Relaxed structures from a DFT study of ZrCp(NMe2)3 adsorbed on bare Si0.5Ge0.5(100), with buckled dimers (p(2×2))

They can include metastable forms and reference structures, such as a clean host or a free molecule. Learned potentials proposed many of the starting structures, and made any amorphous part.

A slab (C11Ge28H39N3Si28Zr), relaxed in r2SCAN+rVV10 with the first 32 atoms held:
110
Lattice="11.0667 0 0 0 11.0667 0 0 0 34" pbc="T T F"
H 3.598 0.842 5.015
H 9.121 0.841 5.006
H 4.704 1.916 5.021
H 10.257 1.954 5.036
H 0.807 3.582 5.037
H 6.372 3.599 5.017
H 1.93 4.685 5.029
H 7.483 4.721 5.046
H 9.133 6.326 5.044
H 3.584 6.371 5
H 4.724 7.489 5.036
H 10.237 7.505 5.044
H 0.831 9.102 5.049
H 6.342 9.119 5.042
H 1.928 10.234 5.017
H 7.467 10.225 5.018
Ge 2.767 0 5.959
Ge 8.3 0 5.959
Si 0 2.767 5.959
Ge 5.533 2.767 5.959
Ge 2.767 5.533 5.959
Si 8.3 5.533 5.959
Si 0 8.3 5.959
Si 5.533 8.3 5.959
Si 1.383 1.383 7.343
Ge 6.917 1.383 7.343
Si 4.15 4.15 7.343
Ge 9.683 4.15 7.343
Si 1.383 6.917 7.343
Si 6.917 6.917 7.343
Ge 4.15 9.683 7.343
Ge 9.683 9.683 7.343
Si 5.539 0.001 8.716
Si 2.722 2.825 8.677
Si 0.054 5.526 8.702
Ge 5.535 5.517 8.72
Ge 2.756 8.26 8.748
Si 8.245 8.332 8.683
Ge 0.008 0.025 8.762
Ge 8.35 2.703 8.784
Ge 4.112 1.408 9.999
Si 6.938 4.117 10.033
Ge 9.664 6.936 9.957
Si 1.375 4.149 10.142
Si 1.397 9.68 10.072
Si 9.737 1.362 10.241
Ge 4.161 6.895 10.226
Ge 6.89 9.698 10.172
Si 8.289 5.529 11.254
Ge 5.524 2.791 11.43
Ge 11.056 8.312 11.428
Si 2.766 11.059 11.352
Si 0.053 2.756 11.551
Si 5.53 8.312 11.606
Ge 2.737 5.49 11.669
Ge 8.344 11.049 11.688
Ge 9.615 4.227 12.734
Si 7.01 6.825 12.704
Si 1.497 1.342 12.833
Si 4.057 9.738 12.836
Ge 1.366 7.048 13.016
Si 9.639 9.502 13.048
Ge 6.979 1.544 13.062
Ge 4.173 4.029 13.055
Si 0.656 10.369 13.62
Si 4.85 0.707 13.658
Si 6.173 5.061 14.001
Si 10.445 6.077 13.981
Ge 8.64 7.642 14.273
Ge 7.963 3.415 14.384
Ge 2.378 8.881 14.436
Ge 3.138 2.207 14.488
H 5.933 7.763 15.174
H 1.293 4.474 15.336
H 4.339 7.006 15.318
H 10.872 3.511 15.374
N 10.602 5.579 15.776
N 5.973 5.716 15.758
C 5.343 7.058 15.757
C 0.334 4.335 15.853
H 4.037 4.86 15.906
H 1.334 6.673 16.1
H 10.912 7.605 16.341
C 4.993 4.834 16.439
H 5.334 3.801 16.452
C 0.309 6.629 16.484
H 7.197 8.696 16.469
Zr 8.303 5.72 16.674
H 5.242 7.43 16.782
H 0.552 4.075 16.891
H 8.687 9.521 16.907
H 9.697 2.879 17.143
H 7.06 2.747 17.163
C 7.922 8.816 17.264
H 4.818 5.181 17.459
H 0.353 6.41 17.554
C 7.648 3.438 17.743
C 9.051 3.512 17.727
N 8.525 7.547 17.664
H 7.418 9.276 18.127
C 7.169 4.434 18.62
C 9.447 4.545 18.613
H 10.065 8.653 18.561
H 10.464 4.829 18.839
C 9.36 7.85 18.816
H 6.14 4.628 18.872
H 9.949 7.001 19.148
C 8.28 5.102 19.173
H 8.762 8.211 19.666
H 8.225 5.904 19.889

A slab (C11Ge28H39N3Si28Zr), relaxed in r2SCAN+rVV10 with the first 32 atoms held:
110
Lattice="11.0667 0 0 0 11.0667 0 0 0 34" pbc="T T F"
H 3.598 0.842 5.015
H 9.121 0.841 5.006
H 4.704 1.916 5.021
H 10.257 1.954 5.036
H 0.807 3.582 5.037
H 6.372 3.599 5.017
H 1.93 4.685 5.029
H 7.483 4.721 5.046
H 9.133 6.326 5.044
H 3.584 6.371 5
H 4.724 7.489 5.036
H 10.237 7.505 5.044
H 0.831 9.102 5.049
H 6.342 9.119 5.042
H 1.928 10.234 5.017
H 7.467 10.225 5.018
Ge 2.767 0 5.959
Ge 8.3 0 5.959
Si 0 2.767 5.959
Ge 5.533 2.767 5.959
Ge 2.767 5.533 5.959
Si 8.3 5.533 5.959
Si 0 8.3 5.959
Si 5.533 8.3 5.959
Si 1.383 1.383 7.343
Ge 6.917 1.383 7.343
Si 4.15 4.15 7.343
Ge 9.683 4.15 7.343
Si 1.383 6.917 7.343
Si 6.917 6.917 7.343
Ge 4.15 9.683 7.343
Ge 9.683 9.683 7.343
Si 2.701 2.83 8.669
Si 0.044 5.525 8.705
Ge 5.546 5.522 8.718
Ge 2.77 8.256 8.748
Si 8.245 8.317 8.682
Si 5.54 11.062 8.719
Ge 0.012 0.034 8.76
Ge 8.349 2.716 8.792
Ge 4.097 1.419 9.972
Ge 9.66 6.933 9.977
Si 1.341 4.134 10.146
Si 6.979 4.177 10.051
Si 1.424 9.698 10.055
Si 9.736 1.368 10.24
Ge 4.179 6.885 10.233
Ge 6.889 9.669 10.169
Ge 5.538 2.816 11.36
Si 8.335 5.536 11.364
Ge 0.017 8.325 11.385
Si 2.786 11.065 11.368
Si 0.02 2.757 11.593
Ge 2.706 5.496 11.63
Si 5.547 8.288 11.641
Ge 8.347 11.023 11.641
Si 1.48 1.322 12.845
Si 7.018 6.839 12.85
Ge 6.924 1.502 12.929
Ge 9.619 4.208 12.892
Si 4.037 9.68 12.861
Ge 4.045 3.975 13.033
Ge 1.341 7.047 12.969
Si 9.669 9.5 12.995
Si 4.829 0.651 13.607
Si 6.184 4.781 13.611
Si 0.678 10.339 13.619
Si 10.604 6.02 14.155
Ge 8.764 7.676 14.343
Ge 3.134 2.154 14.51
Ge 7.869 3.241 14.452
Ge 2.373 8.801 14.461
H 7.857 0.346 15.128
H 2.128 5.754 15.374
H 6.784 10.07 15.504
N 0.064 5.596 15.756
H 5.335 7.854 15.87
H 1.621 4.165 15.978
C 7.351 10.899 15.956
C 1.441 5.247 16.053
H 6.63 0.543 16.393
H 6.718 5.599 16.369
H 9.182 5.249 16.46
H 10.636 8.907 16.504
H 10.264 3.862 16.626
C 10.212 4.96 16.68
H 9.607 1 16.807
C 5.857 7.618 16.788
N 8.314 10.412 16.915
Zr 8.259 8.389 17.043
H 1.696 5.554 17.077
C 6.584 6.428 17.051
H 0.613 7.712 17.246
C 9.049 0.411 17.55
C 10.964 8.507 17.482
H 10.438 5.261 17.71
C 5.924 8.435 17.938
H 0.419 9.326 17.995
H 8.377 1.109 18.07
H 5.473 9.41 18.051
H 9.755 0.006 18.276
N 9.829 8.014 18.25
C 7.098 6.51 18.36
H 7.714 5.767 18.844
C 6.71 7.759 18.906
H 10.93 6.672 19.444
C 10.21 7.498 19.537
H 6.955 8.129 19.891
H 9.337 7.132 20.076
H 10.691 8.274 20.149

The free adsorbate (C11H23N3Zr), relaxed in r2SCAN+rVV10:
38
C11H23N3Zr
Zr -0.036 -0.194 0.227
C -0.144 -1.128 2.641
C 1.097 -1.509 2.083
C 0.842 -2.417 1.026
C -0.558 -2.589 0.93
C -1.166 -1.791 1.93
H -0.291 -0.435 3.455
H 2.072 -1.163 2.395
H 1.586 -2.885 0.399
H -1.074 -3.209 0.212
H -2.224 -1.699 2.119
C -0.312 2.778 0.39
N 0.228 1.647 1.124
C 0.843 2.089 2.352
H -1.073 3.317 0.974
H 0.476 3.501 0.129
H -0.785 2.457 -0.542
H 0.116 2.573 3.023
H 1.634 2.828 2.156
H 1.296 1.256 2.888
C -3.019 -0.89 -0.859
N -1.74 -0.227 -0.973
C -1.697 0.535 -2.21
H -3.849 -0.167 -0.834
H -3.206 -1.554 -1.717
H -3.077 -1.49 0.048
H -1.908 -0.107 -3.08
H -2.447 1.342 -2.218
H -0.713 0.984 -2.363
C 2.655 0.721 -1.198
N 1.461 -0.091 -1.191
C 1.509 -1.117 -2.211
H 2.59 1.496 -0.432
H 2.797 1.214 -2.172
H 3.562 0.126 -1.008
H 1.592 -0.68 -3.217
H 2.368 -1.795 -2.08
H 0.598 -1.724 -2.195
